Calculated properties

* In-Ga-Zn oxide (amorphous, 3:2:1 metal atomic ratio), Ga atom (bonded to 5 O; 2.84 Å from the defect) at interstitial H (charge -1; as H on metal; nearest metals Ga at 1.7 Å, Ga at 1.9 Å, Ga at 2.8 Å, Ga at 2.9 Å and In at 3.3 Å): LAK on r²SCAN geometries (remark: such values missed their lab check; a learned potential made the glass; usually not the lowest form at this charge) quadrupole coupling C_Q of ⁷¹Ga 13.8 MHz
* the aqueous cleavage of the Si-O bond of Si(OH)2-O in the ring Si(OH)2O(SiH2O)3 (a cluster model of SiO2) by HF with HCl, 3 further explicit waters, etchant at 1 mol/L, its parts already together, associative path: ωB97M-V/SMD//B3LYP-D4 (remark: this method missed its lab check) Gibbs energy barrier at 25 °C (largest rise from the reactants or any minimum reached first) 53.7 kJ/mol, log10 of the Eyring rate per bond in s⁻¹ (25 °C, 1 mol/L of preassociated etchant) 3.4
* Si(100)-(2×1), with one H on each dimer atom, etch step (*Si)2SiBr2 → the surface without it + SiBr2(g) (SiBr2 leaving; once the site has reacted with 1 HBr), 1.18 nm² cell: HSE06-D3(BJ)//r²SCAN+rVV10 (remark: its k-points omit Γ, so the gap may be too wide) computed gap of the thin slab with its surface states (before the step) 2.16 eV, highest occupied level of the slab (before the step, relative to vacuum) -5.67 eV, lowest unoccupied level of the slab (before the step, relative to vacuum) -3.51 eV, computed gap of the thin slab with its surface states (after the step, with any gaseous product gone) 1.39 eV, highest occupied level of the slab (after the step, with any gaseous product gone, relative to vacuum) -5.59 eV, lowest unoccupied level of the slab (after the step, with any gaseous product gone, relative to vacuum) -4.20 eV
* InGaZnO$_{4}$ (R3m) with [Nb_In] = 7.7×10²⁰ cm⁻³ (6.25% of all In sites), crystal with Ga and Zn in separate layers, periodic array of neutral dopants, at the undoped r2SCAN lattice, site symmetry 3m: DFT (r2SCAN) (remark: not checked against measurements; another form is close in energy, and other methods may prefer it) mean nearest-neighbor distance of Nb 2.083 Å, shortest nearest-neighbor distance of Nb 2.066 Å, longest nearest-neighbor distance of Nb 2.100 Å, displacement of Nb from the lattice site 0.05 Å, magnetic moment per dopant 0.93 μB, mean nearest-neighbor distance of the replaced atom in the undoped host 2.188 Å
* In-Ga-Zn oxide (amorphous, 1:3:6 metal atomic ratio), Zn atom (neighbours O at 1.85, 1.90 and 1.92 Å; nearest metal Zn at 3.07 Å; 2.31 Å from the defect) at an O vacancy (charge +2; the missing O was bonded to 1 Ga and 3 Zn; nearest metals Zn at 2.3 Å, Zn at 2.5 Å, Zn at 2.6 Å, Ga at 2.8 Å and Zn at 3.2 Å): LAK ΔSCF on r²SCAN geometries (remark: not checked against measurements; a learned potential made the glass; includes a lasting rearrangement of the glass; without the cell's charged background, about 0.2 eV higher per unit of positive charge) core-level Zn 2p binding-energy shift (relative to its element's mean in the defect-free film) 0.84 eV
* the reaction (CH3)2NNH2* → CH3N(CH2)NH2* + H* on Rh(111) precovered with 6.0 Cl per nm², 1.01 nm² cell: harmonic transition-state theory on rev-vdW-DF2 (remark: this method missed its lab check on clean surfaces' barriers; may be too fast, as any rise to the separated fragments isn't counted) log10 of the forward rate constant in s⁻¹ (200 °C) 7.2, log10 of the forward rate constant in s⁻¹ (300 °C) 8.2, log10 of the forward rate constant in s⁻¹ (400 °C) 8.9
* glassy GeO$_{2}$, reaction Ge-O + HBr → Ge-Br + H-O of one molecule with one Ge-O bond, mean over 3 typical bonds: r²SCAN+rVV10 (remark: this method missed its lab check on reaction energies; a learned potential made the glass; at some sites the attacked bond doesn't fully break) reaction energy (from the free gas and the empty glass, negative if favourable) 0.28 eV
* β-Si3N4(10-10) with 4.5 NH2 and 4.5 NH per nm², etch step (*N)SiF3 + HF(g) → *NH + SiF4(g) (HF breaking the last Si-N back bond; once the site has reacted with 2 HF; the site also has a dative bond to *NH2), 1.32 nm² cell: transition-state theory on rev-vdW-DF2//r²SCAN+rVV10 (remark: r2SCAN+rVV10 missed its lab check on barriers) log10 of the rate of crossing the barrier in s⁻¹ (from the gas at 1 Torr, per free site, 250 °C) -1.1, log10 of the rate of crossing the barrier in s⁻¹ (from the gas at 1 Torr, per free site, 600 °C) 0.2, log10 of the rate constant of crossing the barrier in s⁻¹ (from the adsorbed state, 25 °C) -6.2, log10 of the rate constant of crossing the barrier in s⁻¹ (from the adsorbed state, 250 °C) 1.8, log10 of the rate constant of crossing the barrier in s⁻¹ (from the adsorbed state, 600 °C) 6.0
* In1 P1 (F-43m), In knock-on, bonded to 4 P, 144-atom cell at 0 K, kicked about 3° off [111], 3° from pointing at a bonded neighbour, on a line that passes 0.1 Å from the P atom 2.5 Å ahead, one trajectory after a recoil of 11.9 eV: r²SCAN molecular dynamics distance of the struck atom from its site (at 7.73 fs) 0.34 Å, distance of the struck atom from its site (at 10.33 fs) 0.45 Å, distance of the struck atom from its site (at 15.84 fs) 0.67 Å, distance of the struck atom from its site (at 22.27 fs) 0.89 Å, distance of the struck atom from its site (at 32.81 fs) 1.14 Å, distance of the struck atom from its site (at 50.43 fs) 1.46 Å
* antiferrodistortive SrTiO$_{3}$, Ag substitutional on Ti (Ag$_{Ti}$), charge -2, spin 1/2, about Ci symmetry, nucleus: O with 1 Ti at 1.76 Å, 1 Ag at 2.24 Å and 3 Sr at 2.50 to 3.01 Å, 2.24 Å from the atom with the most spin, mean of 2 alike: hybrid DFT (HSE06) (remark: some of the distortion may be the host's own) principal ¹⁷O hyperfine value (smallest in size) -1.08 MHz, principal ¹⁷O hyperfine value (middle in size) -1.20 MHz, principal ¹⁷O hyperfine value (largest in size) -7.84 MHz, core-polarization part of the isotropic ¹⁷O hyperfine coupling 1.50 MHz
* zinc-blende GaAs, pair made of a B substitutional on Ga and an As-on-Ga antisite defect (B$_{Ga}$–As$_{Ga}$), charge +1, spin 1/2, about Cs symmetry, nucleus: As with 4 As at 2.49 to 2.65 Å, part of the defect, 2.65 Å from the atom with the most spin: PBEsol on HSE06 geometries quadrupole coupling eQVzz/h of ⁷⁵As -13.3 MHz, net spin on the atom (in its Voronoi cell) 0.090 electrons
* the aqueous cleavage of the Y-O bond of Y(OH)2(H2O)-OY(OH)2(H2O) (a cluster model of Y2O3) by HF, 3 further explicit waters, etchant at 1 mol/L, a path on which the metal first binds the new group: r²SCAN-D4/SMD//B3LYP-D4 (remark: this method missed its lab check; the metal has fewer neighbors than in many solids, so may react far more easily than its film; the metal may hold too few waters; ωB97M-V's barriers on metals are below measured ones; forms with a further bridge, which can be much lower, were left out) Gibbs energy barrier at 25 °C (largest rise from the reactants or any minimum reached first) 35.9 kJ/mol, log10 of the Eyring rate per bond in s⁻¹ (25 °C, 1 mol/L of etchant) 6.5
* cleavage of the Fe(CO)(NO)–NO bond in gas-phase Fe(CO)(NO)$_{2}$: CCSD(T)//ωB97X-D3(BJ) (remark: not checked against measurements) bond dissociation energy at 0 K 1.98 eV
* interstitial H in amorphous In-Mg oxide (In:Mg = 5:1): HISS (remark: a learned potential made the glass; leaves out levels buried in the valence band) standard deviation over sites of the filled Kohn-Sham level of H (charge -1) 0.23 eV
* In-Ga-Zn oxide (amorphous, 1:2:1 metal atomic ratio), O atom (bonded to 4 In at 2.10 to 2.23 Å), defect-free, quenched sample 5: LAK on r²SCAN geometries (remark: such values missed their lab check; a learned potential made the glass) quadrupole coupling C_Q of ¹⁷O -2.22 MHz
* alpha-Al$_{2}$O$_{3}$ (R-3c), Zr substitutional on Al (Zr$_{Al}$), neutral, 1 unpaired electron, 1e20 defects/cm³: PBEsol (partly with r²SCAN force constants) + T-matrix and Boltzmann transport (remark: the same calculation in r2SCAN missed its lab check; leaves out scattering by the defect's spin or reorientation; sensitive to a small gap between the defect's levels) mean phonon-defect scattering rate from the mass change alone (2 THz) 0.58 ns⁻¹, mean phonon-defect scattering rate from the mass change alone (3 THz) 4.4 ns⁻¹, mean phonon-defect scattering rate from the mass change alone (4 THz) 30 ns⁻¹, mean phonon-defect scattering rate from the mass change alone (6 THz) 170 ns⁻¹, mean phonon-defect scattering rate from the mass change alone (8 THz) 76 ns⁻¹, mean phonon-defect scattering rate from the mass change alone (12 THz) 37 ns⁻¹
* an extra S atom in amorphous TiSi, in one cell, at the most stable site, with nearby atoms Ti 2.36, Ti 2.39, Ti 2.41, Ti 2.43, Ti 2.50 Å away, without zero-point energy: DFT (r2SCAN) (remark: not checked against measurements; a site's energy may be too low, if the glass itself settled; a most stable site has a host atom moved to another place, and a lower one may have been missed; a learned potential made the glass) solution energy at the most stable site (per atom, from triplet S2 gas) -2.09 eV
* Ag at the Σ13 (431)[-111] symmetric tilt grain boundary in fcc Cu, substituting for Cu, 1.02 solute atoms per nm²: PBEsol + Landauer transport (remark: the same calculation in r2SCAN missed its lab check on pure metals' clean boundaries; may not be converged) specific resistance added to the clean boundary's 0.008 fΩ m², specific resistance 0.149 fΩ m², mean electron reflection probability 14.7 %, Landauer conductance per area 0.9873 ×10¹⁵ S/m²
* AlN(10-10), with one NH2 on each top Al and one H on each top N, Mg atom (in C5H5Mg; bonded to 3 C, and to 2 N of the surface) of the adsorbed product of the step N-H* + MgCp2 → N-Mg(C5H5)* + CpH, coverage 1.08 per nm²: PBEsol ΔSCF on r²SCAN+rVV10 geometries (remark: its lab check passed, but had no case like this; its calibration, in a metal, may not carry over; the product may have lower forms) core-level Mg 2p3/2 binding energy (from the vacuum level of the adsorbate-free surface, calibrated to one measured line) 54.64 eV
* Al(CH$_{3}$)$_{2}$–H bond-breaking step AlH(CH$_{3}$)$_{2}$* → Al(CH$_{3}$)$_{2}$* + H* on Al-terminated Al$_{3}$Ti(110) with 3.6 N(CH$_{3}$)$_{2}$ nm⁻² preadsorbed, 1.4 nm² cell: optB88-vdW//rev-vdW-DF2 (remark: the same calculation in rev-vdW-DF2 missed its lab check on clean surfaces' barriers; the layer rearranges into a higher form than its reference, and a lower one may exist; an adsorbed state may be short-lived; it may split as it lands; only an estimate, as no saddle converged) activation barrier from the adsorbed reactant 0.07 eV
* vacuum-separated ZrO$_{2}$ (101) slab containing 6 cation planes and constructed from the tetragonal structure (space group P42/nmc), indexed on a 3.6 × 3.6 × 5.2 Å cell, with 2 H2O taken up on each face, doped with 2 N for O and 1 O vacancy per 45 Å² cell, dopants in the outermost cation layer: PBEsol on r²SCAN+rVV10 geometries (remark: not checked against measurements; sensitive to the arrangement of H) change on doping in the vacuum-level step (face near the dopants minus far face) -0.27 eV
* diamond (C), substitutional vanadium, charge 0, spin 1/2, about D2d symmetry, nucleus: C with 4 C at 1.53 to 1.55 Å, 3.92 Å from the atom with the most spin, mean of 4 alike: DD-PBE0 on HSE06 geometries isotropic ¹³C hyperfine coupling a -1.09 MHz, axial ¹³C hyperfine coupling b (A∥ = a + 2b) 0.17 MHz, net spin on the atom (in its Voronoi cell) -0.001 electrons
* germanium dangling bond back-bonded to three germanium atoms near the interface of HfO$_{2}$ with Ge(001), 0.7 Å into the Ge from interface 2, the lower (001) face of Ge against HfO2, total charge 0, reaction: Ge-H → bare Ge + H in a nearby bond: r²SCAN + transition-state theory with a kT/h prefactor (remark: one path at one site in one model; not checked against measurements) log10 of the zero-point-corrected forward rate per second (at 125 °C) -8.8, log10 of the zero-point-corrected forward rate per second (at 400 °C) 0.3, log10 of the zero-point-corrected reverse rate per second (at 125 °C) 7.1, log10 of the zero-point-corrected reverse rate per second (at 400 °C) 9.7
* the reaction HI* → H* + I* on Al/Co-terminated CoAl(110) precovered with 3.3 I per nm², 0.91 nm² cell: RPBE//rev-vdW-DF2 (remark: the saddle is mainly another motion than the bond's breaking; the clean surface's value is doubtful) energy of the transition state less that on the clean surface, both relative to the gas -0.04 eV